Simulation summary

| Crystal | Space group | Case | Method | Remark | Result | experiment |
|---|---|---|---|---|---|---|
| B2 HfOs | - | (110) surface plane, d_slab = 4.6 Å | GGA-PBEsol | doubtful | density of states within about 0.2 eV of the Fermi level 0.619 states/eV per atom | - |
| MgO | F-43m | (110) surface, 11.4 Å film | r²SCAN | - | electron affinity 2.21 eV | MgO (rocksalt, Fm-3m): electron affinity 0.85 eV (300 K) |
| Sn2PbMg3Se6 | C2/m | - | GGA-PBE | - | mean distance from Pb to its 6 nearest neighbours 3.069 Å; mean distance from Sn to its 6 nearest neighbours 3.037 Å | - |
| Sr2NiWO6 | I4/m | point defect N_O (6-fold site), 16.7% N substitution | r²SCAN | - | net spin moment of the cell 1 μB; largest spin moment on one atom 0.960 μB | - |
| geikielite (MgTiO3) | - | - | GGA-PBEsol | - | calculated smallest direct gap 3.646 eV | band gap 3.7 eV (geikielite) |
| CaCuP | P6_3/mmc | point defect Pd_Cu, 1/8 substitution | GGA-PBEsol | - | substitution energy -0.56 eV | - |
| Al4P3As | R3m | (11-20) surface plane, d_slab = 9.8 Å | BLYP | - | electron affinity 4.26 eV | - |
| MoVS2Se2 | P3m1 | point defect P_Se (next to 3 Mo), 1/8 substitution | PBE+D3(BJ) | - | density of states within about 0.4 eV of the Fermi level 0.422 states/eV per atom; spin polarisation near the Fermi level -18.43 %; net spin moment of the cell 3.285 μB; largest spin moment on one atom 0.777 μB | - |